Computed values

compound, space group, measured, theory, formation energy [eV atom⁻¹]
SnC2O4, C2/c, -, DFT (PBE), -1.19
wurtzite BeO, -, formation enthalpy -609.4 kJ/mol (298 K), BEEF-vdW, -2.75
Al1 In2 Ir1 S6, R3, -, r2SCANh, -0.82
Os3 Si2 Y1, P6/mmm, -, DFT (PBE), -0.42
Mo1 N2 Ta1, P6̄m2, -, DFT (r2SCAN), -0.82
Ac1 Ba2 Bi1 O6, Pc, -, DFT (r2SCAN), -2.51
Ag2CuF6, P21/c, -, DFT (r2SCAN), -1.49
Al1 Fe1 Ni2, I4/mmm, -, DFT (r2SCAN), -0.35
SnPSe3, P21/c, -, DFT (PBE), -0.26
B2 In1 La1 O6, R3̄, -, r2SCAN+U, -2.88
Sr2AgAuP2, Pmma, -, r2SCAN+rVV10, -0.96
As2 Ta3 Te2, R3̄m, -, r2SCAN+rVV10, -0.50
Lu2 Mn3 Si5, P4/mnc, -, DFT (r2SCAN), -0.56
Al8 Ce1 Mn4, I4/mmm, -, DFT (r2SCAN), -0.35
F6 Na1 Rb1 Si1, P4₂/mmc, -, DFT (r2SCAN), -3.34
P3 Zr4, R3̄m, -, r2SCAN+rVV10, -1.26
Al3 Au1 Ba1, I4mm, -, DFT (PBE), -0.47
H1 Ni1 O4 Os1, Cc, -, r2SCAN+U, -1.20
Ge1 Te2 Tl1, C2/m, -, r2SCAN+rVV10, -0.15
F2 V1, Pa3̄, -, r2SCAN+U, -2.98
Al1 Li1 Te2, P4₁2₁2, -, r2SCAN+rVV10, -0.78
Hf1 N1 W1, P4/nmm, -, DFT (r2SCAN), -1.21
CdCo2Mn3O8, C2/m, -, DFT (r2SCAN), -1.67
C1 Gd3 Tl1, Pm3̄m, -, DFT (r2SCAN), -0.50
Ba1 Ca1 Cd1 Sb2, Cmc2₁, -, DFT (PBE), -0.90
Li2 O2 Pb1, C2/c, -, DFT (r2SCAN), -1.63
Ge2 I6 Pb1, R3̄m, -, r2SCAN+rVV10, -0.44
Fe1 Na2 S4 Si1, I4̄, -, DFT (r2SCAN), -1.00
Rb3CoF6, C2/m, -, r2SCAN+U, -2.73
Cl4 Mn1 Na1, Fdd2, -, DFT (r2SCAN), -1.57
Ba2 I1 K1 O6, Fm3̄m, -, DFT (r2SCAN), -1.92
Cu1 K1 Li2 O2, C2/m, -, DFT (r2SCAN), -1.45